Within r²SCAN, the (10-10) surface plane of Y9Al3O2 (P-3m1) (terminated by YAl over 2 Y) is found to have a work function of 3.3 eV. The (111) surface plane of B2 nickel monosilicide (terminated by a half-occupied layer of Si over Ni) was studied in r²SCAN, where its work function equals 5.0 eV. In the lab, NiSi (Pnma) shows a work function of 4.82 eV. The (001) surface plane of Sr2YIrO6 (P21/c) (terminated by O over 2 Sr) was studied in r²SCAN, where its work function equals 2.8 eV. The (101) surface of BaAgInGe2 (I-4m2) (ending in half a plane of Ba over Ag) was studied in r²SCAN, where its work function equals 2.2 eV.